Calculated properties

1. Si on the Mo site at the tetragonal MoSi<sub>2</sub>(110)‖β-Si<sub>3</sub>N<sub>4</sub>(0001) coincidence interface, antisite replacing Mo, d = 2.2 Å from the interface plane, antisite density 1/0.53 nm⁻², coincidence cell 3:1, twist 29.9°, ε(Si<sub>3</sub>N<sub>4</sub>) = 3.1%, 2.8%: r²SCAN (remark: not checked against measurements; an idealized interface, with no sites tried inside the Si3N4; the two sides sheared, so it depends on the coverage; the antisite atom relaxes over 1 Å off that site) ΔE<sub>seg</sub> from a substitutional site in bulk MoSi<sub>2</sub> (negative = attractive) -2.91 eV